* reaction AlH2(Me-amd)* → AlH(Me-amd)* + H* on Ir(111), Me-amd: N,N'-dimethylacetamidinate: harmonic transition-state theory on optB88-vdW//rev-vdW-DF2 (remark: the same calculation in rev-vdW-DF2 missed its lab check on barriers; a bond is so stretched that an adsorbate may be little more than its pieces) log10 of the forward rate constant in s⁻¹ (200 °C) 12.5, log10 of the forward rate constant in s⁻¹ (300 °C) 12.7, log10 of the forward rate constant in s⁻¹ (400 °C) 12.8, log10 of the backward rate constant in s⁻¹ (300 °C, per site at unit coverages) 12.2
* elementary step HCHO* + * → HCO* + H* on Ru(10$\bar{1}$5): harmonic transition-state theory on r2SCAN+rVV10//rev-vdW-DF2 (remark: the same calculation in rev-vdW-DF2 missed its lab check on barriers) log10 of the forward rate constant in s⁻¹ (200 °C) 12.1, log10 of the forward rate constant in s⁻¹ (300 °C) 12.3, log10 of the forward rate constant in s⁻¹ (400 °C) 12.4, log10 of the backward rate constant in s⁻¹ (300 °C, per site at unit coverages) 5.5, log10 of the reaction probability per collision from the gas (300 °C) 0.0
* reaction BC* → B* + C* on Al/Rh-terminated RhAl(110): harmonic transition-state theory on r2SCAN+rVV10//rev-vdW-DF2 (remark: the same calculation in rev-vdW-DF2 missed its lab check on barriers) log10 of the forward rate constant in s⁻¹ (200 °C) -2.8, log10 of the forward rate constant in s⁻¹ (300 °C) 0.0, log10 of the forward rate constant in s⁻¹ (400 °C) 2.0, log10 of the backward rate constant in s⁻¹ (300 °C, per site at unit coverages) 6.3
* reaction Rh(acac)(cod)* → Rh(cyclo[CH2CH2CHCHCH2CHCHCH])(acac)* + H* on Rh(111) precovered with 5.1 H per nm², 1.57 nm² cell, acac: acetylacetonate, cod: 1,5-cyclooctadiene: harmonic transition-state theory on rev-vdW-DF2 (remark: this method missed its lab check on clean surfaces' barriers; may be too fast, as any rise to the separated fragments isn't counted) log10 of the forward rate constant in s⁻¹ (200 °C) 5.3, log10 of the forward rate constant in s⁻¹ (300 °C) 6.6, log10 of the forward rate constant in s⁻¹ (400 °C) 7.5
* elementary step Al(CH$_3$)$_2$ClI* → Al(CH$_3$)$_2$Cl* + I* on the Al-terminated (001) surface of θ-phase CuAl$_2$ at a preadsorbed Cl coverage of 8.2 nm⁻², 1.46 nm² cell: harmonic transition-state theory on RPBE//rev-vdW-DF2 (remark: the surface itself rearranges; the layer rearranges into a higher form than its reference, and a lower one may exist; only an estimate, as no saddle converged) log10 of the forward rate constant in s⁻¹ (200 °C) 13.0, log10 of the forward rate constant in s⁻¹ (300 °C) 13.1, log10 of the forward rate constant in s⁻¹ (400 °C) 13.1, log10 of the backward rate constant in s⁻¹ (300 °C, per site at unit coverages) 8.8
* loss of one O atom from adsorbed CH$_3$C(O)CHCCH to the Al/Ir-terminated IrAl(110) surface, leaving CH$_3$CCHCCH* and O*: harmonic transition-state theory on RPBE//rev-vdW-DF2 log10 of the forward rate constant in s⁻¹ (200 °C) -1.1, log10 of the forward rate constant in s⁻¹ (300 °C) 1.2, log10 of the forward rate constant in s⁻¹ (400 °C) 2.9, log10 of the backward rate constant in s⁻¹ (300 °C, per site at unit coverages) 2.7
* HCl* → Cl* + H* on Ni-terminated δ-Ni$_2$Si(100) (b < a < c setting): harmonic transition-state theory on optB88-vdW//rev-vdW-DF2 (remark: the same calculation in rev-vdW-DF2 missed its lab check on barriers; the saddle is mainly another motion than the bond's breaking) log10 of the forward rate constant in s⁻¹ (200 °C) 12.4, log10 of the forward rate constant in s⁻¹ (300 °C) 12.5, log10 of the forward rate constant in s⁻¹ (400 °C) 12.5, log10 of the backward rate constant in s⁻¹ (300 °C, per site at unit coverages) 4.4, log10 of the reaction probability per collision from the gas (300 °C) 0.0
* elementary step H$_2$O* + * → OH* + H* on Co(0001): harmonic transition-state theory on RPBE//rev-vdW-DF2 log10 of the forward rate constant in s⁻¹ (200 °C) 2.8, log10 of the forward rate constant in s⁻¹ (300 °C) 4.5, log10 of the forward rate constant in s⁻¹ (400 °C) 5.7, log10 of the backward rate constant in s⁻¹ (300 °C, per site at unit coverages) 1.6, log10 of the reaction probability per collision from the gas (300 °C) -10.4